{"formula": "(11-20) rhombohedral Al4C3 surface", "case": "6.7 Å film", "xc": "WC", "remark": "doubtful: it includes the strain energy of another functional's geometry", "E_surf [J/m²]": 2.08}